At the r²SCAN+rVV10 level, Ba3Sn2O5S2 (space group No. 123) shows an energy of the next band above the CBM at the same k-point, relative to the CBM of 1.06 eV, a minimum splitting between the top two valence bands near the VBM of 0.00 eV, a hole effective mass in the lightest direction of 0.64 m_e, an energy separation between the VBM and the opposite-spin valence band edge of 0.00 eV and an energy separation to the next band at the valence band maximum of 0.00 eV. At the r²SCAN level, K2SnSi3O9·H2O (space group No. 14) shows an energy of the next band above the CBM at the same k-point, relative to the CBM of 1.04 eV, a minimum splitting between the top two valence bands near the VBM of 0.00 eV, a hole effective mass in the lightest direction of 7.40 m_e, a m_h* along the heaviest direction of 24.41 m_e, an energy separation between the VBM and the opposite-spin valence band edge of 0.00 eV and an energy separation to the next band at the valence band maximum of 0.06 eV.